[rev-vdW-DF2] H2 adsorbed on Rh(211) precovered with 2.2 (MeCp) per nm², 1.78 nm² cell (remark: this method missed its lab check on clean surfaces; an adsorbed state may be short-lived; it may split as it lands): adsorption energy, with more negative values meaning stronger binding = -0.41 eV
[DFT-r2SCAN] three-coordinated Si dangling-bond site (all three neighbours O) near the interface of SiO2 on a Si(111) substrate, interface model 2, 1.2 Å into the amorphous SiO2 from interface 1, total charge 0, reaction: Si• + H2 → Si-H + H (remark: one path at one site in one model; only H's modes are counted; the same calculation in HSE06 missed its lab check): ZPE(TS) − ZPE(initial state), H isotope = -0.125 eV, ΔZPE of the forward barrier for D = -0.089 eV, ΔZPE‡_rev (H) = -0.063 eV, ΔZPE of the reverse barrier with deuterium = -0.045 eV, zero-point vibrational energy (ZPVE) correction to the energy of reaction, with H = -0.062 eV, zero-point energy correction to the reaction energy, with deuterium = -0.044 eV
[PBEsol ΔSCF on HSE06 geometries] amorphous Al2O3 capped with amorphous ZrO2, O atom (bonded to 3 Al at 1.75 to 1.96 Å; 4.3 Å from the defect's centre; 4.7 Å into the amorphous Al2O3 from the interface) at an O vacancy (charge +2; 3.0 Å into the amorphous Al2O3 from the interface) in a stack (remark: atoms' shifts narrowly missed their lab check; one small model of the interface; includes a wider rearrangement of the stack): O 1s binding energy shift with respect to the same atom without the defect = 1.43 eV, O 1s ΔBE, initial-state part (with defect minus without, same atom) = 1.45 eV, final-state relaxation contribution to the O 1s BE shift vs. the same atom with no defect = -0.02 eV
[r²SCAN+rVV10] a-SiO2 surface at a coverage of 4.1 OH/nm², band of the twist of CH2 bonded to two C (mixed with the twist of CH2 bonded to C and Si; one mode per cell) at the reacting site before the step O-H* + O-Si(nPr)Cl2* → (O)2Si(nPr)Cl* + HCl (earlier: Si(nPr)Cl3 binds at O-H and loses Cl as HCl), 1.5 nm² per periodic cell (remark: such values missed their lab check in r2SCAN+rVV10; one small patch, and a learned potential made the glass): band position (harmonic approximation) = 1329 cm⁻¹, harmonic band position after H → D exchange = 973 cm⁻¹
[PBE0-D3(BJ)//ωB97X-D3(BJ)] the gas-phase oxygen transfer Mo(CH2CHCHCH2)2 + N2O → MoO(CH2CHCHCH2)2 + N2 (remark: the same calculation in ωB97M-V missed its lab check on transition metals' reaction enthalpies): reaction enthalpy ΔHr (298 K) = -371.4 kJ mol⁻¹
[rev-vdW-DF2//r²SCAN+rVV10] initially bare Ru(10-10), after adsorbing 6.5 N per nm², removal of one surface atom as Ru(g), 0.92 nm² cell (remark: not checked against measurements; an upper bound; its electronic state is in doubt; r2SCAN+rVV10's magnetism here may be an artefact): lowest removal energy found among the sites, with any ligands supplied by the surface = 8.25 eV
[r²SCAN on HSE06 geometries] wurtzite GaN [P63mc], Ca on Ga's site next to Ge on Ga's site, charge +1, spin 1/2, about C1 symmetry, nucleus: Ga with 4 N at 1.93 to 1.95 Å, 3.37 Å from the atom with the most spin: nuclear quadrupole coupling constant (NQCC) of gallium-69 = -3.50 MHz, spin density integrated over the atom's Voronoi cell = -0.002 electrons
[r²SCAN on r²SCAN+rVV10 geometries] a-Zn2SiO4, reaction Si-O + NH3 → Si-NH2 + H-O of one molecule with one Si-O bond, lowest among the bonds of this kind examined (remark: the same calculation in r2SCAN+rVV10 missed its lab check on reaction energies; a learned potential made the glass; the search is unsure in glasses with a metal): energy change on reaction, starting from the free gas and the gas-free glass (negative when favoured) = -0.07 eV
[r²SCAN ΔSCF on r²SCAN+rVV10 geometries] bare Co(0001), surface Co atom (bonded to 9 Co, and to N of the adsorbate; 0.2 Å above the adsorbate-free surface's top heavy atom) beside intact adsorbed N2, coverage 1.19 per nm² (remark: about the mean of a spin-split line): Co 2p3/2 CLS relative to the substrate component = 0.03 eV, initial-state contribution to the Co 2p3/2 core-level shift relative to the substrate peak = -0.22 eV, final-state (screening) contribution to the Co 2p3/2 binding energy shift from the substrate line = 0.25 eV
[rev-vdW-DF2] a bilayer of PtSSe (Se-Pt-S from the bottom) on SnS2 sliding from AbC AbC to AbC BcA stacking, sites lettered from the bottom, anions in capitals, strained to a common lattice (remark: not checked against measurements; sensitive to the choice of valence shells): interlayer binding energy (in AbC BcA stacking) = 18.73 meV/Å², sliding barrier relative to AbC BcA stacking = 22.81 meV per unit cell, sliding barrier per area (out of AbC BcA stacking) = 1.976 meV/Å², interlayer slip barrier from AbC AbC stacking = 19.15 meV per unit cell, peak interlayer shear stress (out of AbC BcA stacking) = 449 MPa
[DFT-PBEsol] Ca5Ti4O13 in the Ruddlesden-Popper structure, orthorhombic Cmc2_1, stress-free, axes of the undistorted Ruddlesden-Popper cell, a ≤ b (remark: not checked against measurements; the cell is polar, so this may be a frozen ferroelectric's response): P_ion (formal charges) = 7.1 μC/cm²
[PW6B95-D3(BJ)//ωB97X-D3(BJ)] gas-phase reaction Ir(hfac)(CO)2 + N2H4 → Ir(NH2NH)(CO)2 + Hhfac, Hhfac: hexafluoroacetylacetone (enol), hfac: hexafluoroacetylacetonate (remark: the same calculation in ωB97M-V missed its lab check on activation energies): H(TS) − ΣH(isolated starting reactants) at 298 K for step 1 of 2 on the singlet path = 46.0 kJ mol⁻¹
[r²SCAN with half a core hole] amorphous In-Ga-Zn oxide (In:Ga:Zn = 1:3:2), O atom (neighbours Ga at 1.82 Å (which has 4 O), Zn at 2.04 Å (4 O), In at 2.07 Å (5 O)), defect-free, quenched sample 7, 1 eV broadening, energy scale calibrated to ZnO's measured peak (remark: not checked against measurements; a learned potential made the glass): cross section at the 1st of 4 maxima in the O K-edge NEXAFS spectrum = 0.80 Mb, O K-edge XAS intensity at the top of peak 2 of 4 (as a cross section) = 0.94 Mb, O K-edge XANES intensity at the top of peak 3 of 4 (as a cross section) = 0.99 Mb, σ_peak (O K-edge, peak 4 of 4) = 0.48 Mb
[ωB97M-V/C-PCM//B3LYP-D4] Si–O bond breaking by H2O in aqueous solution for Si(CF3)(OH)2–OSiH3, a cluster model of a low-k dielectric film or silane monolayer, associative pathway in pure water, 3 extra explicit H2O (remark: this method missed its lab check; the change with temperature is unreliable): decadic logarithm of the Eyring–Polanyi rate per bond in s⁻¹ at 80 °C in neat water = 3.8, decadic logarithm of the Eyring–Polanyi rate per bond in s⁻¹ at 160 °C in neat water = 3.6
[r²SCAN + harmonic transition-state theory] VSi2 (vanadium disilicide) [P6_222], interstitial F (F(i)) diffusion, parallel to [001] (fastest direction), F2 pressure of 1 bar, dilute-solution approximation, ignoring compound precipitation (remark: not checked against measurements; reaching this path from the most stable site may cost more): log₁₀[Φ/(atoms m⁻¹ s⁻¹)] at 100 °C = -8.6, log₁₀[Φ/(atoms m⁻¹ s⁻¹)] at 400 °C = 3.4, log₁₀[Φ/(atoms m⁻¹ s⁻¹)] at 800 °C = 8.9
[r²SCAN+rVV10] Si(111)–CH3 (one Si–CH3 bond on each surface Si), Ru atom (in HO2Ru; bonded to H and 2 O, and to C of the surface) of reacted RuO4 (split into HORu (with H from the slab, on C) and 3 × O (on Si)), adsorbed at an areal density of 0.87/nm² (remark: other products may be lower): d_Ru-H = 1.57 Å, distance from Ru to its nearest bonded O neighbour = 1.67 Å, longest Ru–O bond = 2.17 Å, Ru(adsorbate)-C(surface) bond distance = 2.03 Å, height h above the top non-H atom of the adsorbate-free slab = 0.4 Å
[HSE06 on r²SCAN geometries] a-In-Ga-O (cation ratio In:Ga = 1:2), O atom (bonded to 1 In and 2 Ga; 3.38 Å from the defect) at an O vacancy (charge +2; the missing O was bonded to 1 In and 2 Ga; nearest metals Ga at 1.8 Å, In at 2.1 Å, Ga at 2.6 Å, Ga at 3.2 Å and In at 3.3 Å) (remark: such values missed their lab check; a learned potential made the glass; includes a lasting rearrangement of the glass): ¹⁷O C_Q = 5.57 MHz
[HSE06 on r²SCAN geometries] InAs [F-43m], under a constant hydrostatic tension of 2 GPa, in shear on (111) along [11-2], other stresses relaxed, stress and strain counted from the hydrostatic state (remark: not checked against measurements): theoretical strength in shear τth (estimated at the strain of the r²SCAN stress peak) = 4.83 GPa
[DFT-HSE06] Hf on Si's site near the interface of orthorhombic Hf0.5Zr0.5O2(100) on amorphous SiO2, 1.0 Å into the amorphous SiO2 from interface 2, at a site bonded to 5 O (remark: one site in one model): net spin magnetic moment in charge state 0 = 0.00 Bohr magnetons, shortest bond length of the Hf atom, to O, charge state 0 = 1.969 Å, IAO partial charge on Hf (charge state 0) = 1.57 e
[rev-vdW-DF2] MoO2(C5H7O2)2 on the Mo(110) surface precovered with 9.1 O per nm², 1.75 nm² cell, acac: acetylacetonate: shortest bond between an Mo atom of the adsorbate and an Mo atom of the surface = 2.58 Å, d_min(C–Mo), adsorbate C to surface Mo = 2.28 Å, d_min(O–Mo), adsorbate O to surface Mo = 2.03 Å, longest C-C bond length in the adsorbate = 1.52 Å, r_max(Mo–O), adsorbate-internal bonds = 2.12 Å, r_max(C–O), adsorbate-internal bonds = 1.42 Å
[r²SCAN ΔSCF on r²SCAN+rVV10 geometries] bare Si0.5Ge0.5(100), with buckled dimers (p(2×2)), Si atom (in ClH2Si; bonded to 2 H and Cl, and to Ge of the surface) of reacted SiH2Cl2 (split into ClH2Si (on Ge) and Cl (on Si)), coverage 0.82 per nm² (remark: not checked against measurements; one random arrangement of the alloy; other products may be lower): Si 2p3/2 binding energy minus that of Si coordinated by 2 H and 2 Cl in gas-phase SiH2Cl2 = -2.90 eV, Si 2p3/2 core-level shift excluding final-state screening (vs. Si coordinated to 2 H and 2 Cl in SiH2Cl2 gas) = -0.54 eV, ΔBE_final(Si 2p3/2) (screening term, vs Si bonded to 2 H and 2 Cl in gas-phase SiH2Cl2) = -2.36 eV
[HSE06 on r²SCAN+rVV10 geometries] Mg-Ta co-doped wurtzite GaN with 4.17% Mg and 2.08% Ta on the cation sites, stress-free, single Ga45Mg2TaN48 special quasirandom structure, lowest-barrier path found without constraints for polarization reversal in 48 formula units: computed band gap (at the transition state) = 2.99 eV
[PBEsol on r²SCAN geometries] CuAl2 (copper dialuminide) [I4/mcm], K impurity, rich limits from the elemental reference phases or the onset of spontaneous vacancy formation, neglecting secondary compound phases (remark: the same calculation in r2SCAN missed its lab check): equilibrium Ea for Al-vacancy-assisted diffusion from the ground-state site, Cu-rich = 1.82 eV, activation energy for Al-vacancy-mediated diffusion at equilibrium under Al-rich conditions, referenced to the most stable site = 2.08 eV
[HSE06 ΔSCF] SiO2/strained-Si0.5Ge0.5(001) (in-plane lattice constant of Si), O atom (bonded to 2 Si at 1.64 to 1.65 Å with an angle of 157°; 2.6 Å from the defect's centre; 2.2 Å into the amorphous SiO2 from the interface) at an O vacancy (charge 0; 3.0 Å into the amorphous SiO2 from the interface) in a stack (remark: atoms' shifts narrowly missed their lab check; one small model of the interface; the alloy is an ordered stand-in): EB − ⟨EB⟩ for O 1s (average taken inside the amorphous SiO2 without the defect) = -0.43 eV